Calculated properties

When the (2 1 1) surface of cubic SrTiO3 (Pm-3m, No. 221) is calculated with r2SCAN+rVV10, the surface energy is 1.48 J/m2.

We ran r2SCAN+rVV10 on the (1 1 0) surface of Ga2BiSb (I-42d, No. 122) and found that its surface energy is 0.60 J/m2.

When the (01-15) surface of MgNi4O8 (R-3m, No. 166) is calculated with r2SCAN+U, the surface energy is 1.21 J/m2.

When the (100) surface of Th2Hg3Sn3 (Pmmm) is calculated with r2SCAN meta-GGA, the surface energy is 0.90 J/m2.

When the (1 0 0) surface of SrPtIn (Pnma, No. 62) is calculated with r2SCAN meta-GGA, the surface energy is 0.88 J/m2.

When the (101) surface of Hf3TaN2 (Cmcm) is calculated with r2SCAN meta-GGA, the surface energy is 2.23 J/m2.

We ran r2SCAN meta-GGA on the (2 1 0) surface of NiIr3Si2 (P-4m2, No. 115) (NM calculation) and found that its surface energy is 2.28 J/m2.

When the (110) surface of CeTeO5 (C2/c) is calculated with r2SCAN meta-GGA, the surface energy is 0.98 J/m2.